Computed values

r²SCAN predicts that Th5AsS4 (space group Immm) has a ρ × λ (worst axis) of 13.4 ×10⁻¹⁶ Ω m².
r2SCAN+U predicts that V3MgCu4KO13 (space group P2_1/m) has an absolute value of eQV_zz/h at the magnesium nucleus of 6.21 MHz and a highest-frequency Mg NQR line of 1.69 MHz.
r²SCAN gives layered double perovskite SnCuLa2O6 an effective mass of electrons along the crystallographic b axis of 1.6 m_0 and an electron effective mass me* along the a direction of 1.7 m_0.
r²SCAN predicts that Ba8Ge2Si (space group C2/m) has a C11 of 28.7 GPa, a C12 of 14.8 GPa, a C13 of 10.1 GPa, a C22 of 33.6 GPa, a C23 of 9.8 GPa and a C33 of 26.1 GPa.